Computed values

a-InGaZnO4 at a low density of 5.53 g/cm³, Zn atom (bonded to 4 O at 1.89 to 2.03 Å), defect-free, quenched sample 3 by DFT-r2SCAN (remark: such values missed their lab check; a learned potential made the glass) → ⁶⁷Zn quadrupolar coupling constant C_Q -19.8 MHz, quadrupolar asymmetry parameter ηQ 0.28